Simulation summary

* BaSrMoWO₆ (P4/mmm, No. 123), 2 + 2 superlattice: PET-OMat-S (machine-learned potential) Hill shear modulus 60.50 GPa, E_VRH 159.5 GPa, C11 237.7 GPa, C12 119.1 GPa, C13 92.12 GPa, C33 235.8 GPa
* CsRbSe (P4/nmm), 1 + 1 superlattice: PET-OMat-S (machine-learned potential) Hill shear modulus 5.55 GPa, E_VRH 14.54 GPa, Hill-averaged Poisson ratio 0.310, polycrystalline P-wave velocity 2.426 km/s, speed of sound (shear waves, polycrystal) 1.272 km/s, Debye temperature from elastic constants 116.5 K
* MgScAu₆ (P6̄m2, No. 187), 1 + 1 superlattice: MACE-MPA-0 (machine-learned potential) Hill shear modulus 30.06 GPa, E_VRH 82.70 GPa, highest zone-center phonon frequency of the computed cell 195.4 cm⁻¹, Hill-averaged Poisson ratio 0.375, polycrystalline P-wave velocity 3.249 km/s, speed of sound (shear waves, polycrystal) 1.451 km/s
* Ga₄AsPSb₂ (P4̄m2, No. 115), 1 + 1 superlattice: PET-OMat-S+D3(BJ) (machine-learned potential) Hill shear modulus 35.09 GPa, E_VRH 88.00 GPa, C11 115.6 GPa, C12 22.06 GPa, C13 42.47 GPa, C33 91.39 GPa
* Hf₃Zr₃C₂N₂ (R3, No. 146), 1 + 1 superlattice: PET-OMat-S (machine-learned potential) Hill shear modulus 102.6 GPa, E_VRH 259.4 GPa, highest zone-center phonon frequency of the computed cell 577.5 cm⁻¹
* MgZnSi2O6 (Cm), 1 + 1 superlattice: SevenNet-l3i5 (machine-learned potential) Hill shear modulus 48.01 GPa, E_VRH 130.8 GPa, highest zone-center phonon frequency of the computed cell 914.8 cm⁻¹, Hill-averaged Poisson ratio 0.362, polycrystalline P-wave velocity 7.367 km/s, speed of sound (shear waves, polycrystal) 3.427 km/s
* Ga2SbAs (P-4m2), 2 + 2 superlattice: PBE (remark: doubtful: the k-mesh, or the interpolation on it, may be too coarse) Hill shear modulus 29.57 GPa, E_VRH 74.49 GPa, Hill-averaged Poisson ratio 0.259, Vickers hardness (empirical model) 4.466 GPa, polycrystalline P-wave velocity 4.181 km/s, speed of sound (shear waves, polycrystal) 2.383 km/s
* TiSnSe2S2 (P3m1), 2 + 2 superlattice: SevenNet-l3i5+D3(BJ) (machine-learned potential) Hill shear modulus 18.32 GPa, E_VRH 47.73 GPa, C11 108.8 GPa, C12 39.36 GPa, C13 18.24 GPa, C33 41.95 GPa